According to r²SCAN+D3(BJ), a freestanding sheet of WSeTe has an electron effective mass of 0.36 electron masses.